* Ag2YGaSe4 in I-4: WC ΔEf -0.69 eV/atom
* CuAg in P6/mmm: SOGGA C33 179.1 GPa, C44 24.50 GPa, VRH Poisson's ratio 0.358, longitudinal sound speed in the polycrystalline material 4.199 km s⁻¹, polycrystalline shear wave velocity 1.977 km s⁻¹, Debye temperature derived from elastic moduli 263.3 K